Calculated properties

| Formula | System | Theory | Computed energy gap [eV] |
|---|---|---|---|
| BSe (boron monoselenide) | 2D form | r²SCAN+rVV10 | 2.96 |